{"compound": "aqueous [Au(C2H3N3)2]⁺", "system": "linear, singlet, ligand bound by 2 ring N, protonated at ring N ×2; ligand, in any protonation state: 1,2,4-triazole", "method": "B3LYP-D4/C-PCM with no outer waters", "N-H bond length of the most positive H [Å]": 1.021, "zero-point energy [kJ/mol]": 326.9, "coordination number of Au": 2}